First-principles data

1. Ni2In-type calcium hydride, P63/mmc starting geometry: RPA@r2SCAN energy relative to the Pnma phase 73.68 meV/atom
2. HfSi (hafnium monosilicide) (space group P63/mmc): HSE06 (remark: doubtful: it includes the strain energy of another functional's geometry) energy relative to the Pnma phase 707.0 meV/atom